| crystal | symmetry | case | theory | remark | result | experiment |
|---|---|---|---|---|---|---|
| tetragonal Ni₈Sb | I4/mmm | - | r²SCAN | - | net magnetic moment μ 0.4 μ_B/atom | - |
| chalcopyrite CuAlS₂ | - | tungsten-for-aluminum substitution (W_Al), 1 in 8 | r2SCAN0 | - | theoretical HOMO-LUMO gap 2.143 eV; M_tot per cell 1 μB; maximum site-projected spin moment 0.615 μB | - |
| monoclinic FeNbO₄ | P2/c | - | HSE | - | theoretical max. energy gap near EF 3.207 eV; theoretical HOMO-LUMO gap 3.207 eV; maximum site-projected spin moment 4.239 μB | optical gap = 2.04 eV (monoclinic, powder, diffuse reflectance) |
| ScInAl6N8 | P3m1 | neutral O interstitial, 48-atom cell, from the pure elements | DFT-LDA | doubtful: it includes the strain energy of another functional's geometry | ΔEf -0.5 eV | - |
| tetragonal Ti₄Nb₄Zn(100) slab | I4/mmm | 9.4 Å film | r²SCAN | - | average nearest-neighbor distance ⟨dNN⟩ 2.738 Å; height difference between the highest and lowest nuclei in the film 7.665 Å; shortest interatomic contact 2.704 Å | - |
| tetragonal La₂Ga₂Sn | P4/mbm | neutral tin vacancy defect (Vac_Sn), 30-atom cell, from the pure elements | r2SCAN+SOC | doubtful: it includes the strain energy of another functional's geometry | ΔEf 2.4 eV | - |
| trigonal YScCu₂O₄ | P3̄m1 | - | MACE-MPA-0+D3(BJ) (machine-learned potential) | - | E_form -2.5 eV atom⁻¹ | - |
| tetragonal BaAgGa₆ | P4/mmm | neutral silver vacancy defect (Vac_Ag), 32-atom cell, from the pure elements | r2SCAN+D3(BJ) | doubtful: it includes the strain energy of another functional's geometry | ΔEf 0.7 eV | - |